Fe (space group No. 139), -1.2% uniaxial strain along [001] by PBE -> mean transverse strain 0.210 %
Ni5Sc (space group No. 191), -1.6% uniaxial strain along [0001] by PBE -> mean transverse strain 0.416 %
Al2As3In (space group No. 156), +1.6% uniaxial strain along [0001] by PBEsol -> mean transverse strain -0.346 %
Al2Au3Cu2Pd2 (space group No. 156), +0.75% uniaxial strain along [0001] by PBEsol -> mean transverse strain -0.226 %
alpha-AlH6Li3, +3% uniaxial strain along [0001] by PBEsol -> mean transverse strain -0.687 %
SbSn (space group No. 123), -0.75% uniaxial strain along [110] by PBE -> mean transverse strain 0.326 %
GaInO3 II, +1.5% uniaxial strain along [0001] by PBEsol -> mean transverse strain -0.439 %
AlO3Sc (space group No. 161), +2.4% uniaxial strain along [11-20] by PBE -> mean transverse strain -0.699 %
ClNa2O8P (space group No. 143), -1.5% uniaxial strain along [0001] by PBEsol -> mean transverse strain 1.122 %
C3NbTaTi (space group No. 107), -1% uniaxial strain along [110] by r2SCAN -> mean transverse strain 0.166 %
Ba2CaReS6 (space group I4/m), -3% uniaxial strain along [001] by PBEsol -> mean transverse strain 1.087 %
Al3PtRu4Ti2 (space group No. 160), +3% uniaxial strain along [0001] by r2SCAN -> mean transverse strain -0.802 %
AgLiNbO6Ta (space group No. 146), -1% uniaxial strain along [0001] by PBE -> mean transverse strain 0.267 %
ordered GaSe0.5S0.5 (space group No. 187), -2.4% uniaxial strain along [1-100] by PBE+D3(BJ) -> mean transverse strain 0.577 %
O8Ti3V (space group No. 115), +0.8% uniaxial strain along [001] by PBE -> mean transverse strain -0.234 %
BaSi2 (space group No. 191), +1% uniaxial strain along [1-100] by PBEsol -> mean transverse strain -0.382 %
N2TaV (space group No. 174), +1.5% uniaxial strain along [0001] by PBE -> mean transverse strain -0.261 %
OZn, +0.5% uniaxial strain along [11-20] by PBEsol -> mean transverse strain -0.185 %
K3Nb2O9Ta (space group No. 99), +3% uniaxial strain along [110] by PBEsol -> mean transverse strain -0.912 %
CuNaSe (space group No. 129), -2.4% uniaxial strain along [110] by PBEsol (remark: doubtful) -> mean transverse strain 0.771 %
S4Se4Sn3V (space group No. 164), -3% uniaxial strain along [1-100] by PBE+D3(BJ) -> mean transverse strain 0.971 %
C2TaW (space group No. 166), +1.2% uniaxial strain along [1-100] by PBE -> mean transverse strain -0.330 %
ordered Ge0.625Si0.375 (space group No. 156), +3.6% uniaxial strain along [1-100] by PBEsol -> mean transverse strain -0.658 %
WMoS2Se2 (space group P-6m2), +1% uniaxial strain along [1-100] by PBE+D3(BJ) -> mean transverse strain -0.171 %
AsIMo (space group No. 160), -1% uniaxial strain along [1-100] by PBE+D3(BJ) -> mean transverse strain 0.224 %
Ta5VN6 (space group P-6), +1% uniaxial strain along [1-100] by r2SCAN -> mean transverse strain -0.251 %
PbSb2Ti (space group No. 160), -1.2% uniaxial strain along [0001] by PBE -> mean transverse strain 0.430 %
C3NbTaW (space group No. 156), -0.75% uniaxial strain along [0001] by r2SCAN -> mean transverse strain 0.227 %
MoNbS4 (space group No. 187), +1.5% uniaxial strain along [11-20] by PBE+D3(BJ) -> mean transverse strain -0.282 %
WMoS2Te2 (space group P-6m2), +1% uniaxial strain along [0001] by PBE+D3(BJ) -> mean transverse strain -0.049 %
O6ScSr2Ta (space group No. 25), +1% uniaxial strain along [100] by PBE -> mean transverse strain -0.225 %
ordered In0.5Ga0.5N (space group No. 156), +1% uniaxial strain along [0001] by PBEsol -> mean transverse strain -0.225 %